| crystal | symmetry | functional | result |
|---|---|---|---|
| Bi2Ti2Sr2OF2 | I4/mmm, no. 139 | r²SCAN | computed energy band gap 0.0 eV |
| ordered Hf0.75Ti0.25S2 | R-3m, no. 166 | rSCAN | hole conductivity effective mass (directional harmonic mean) 0.724 m_e |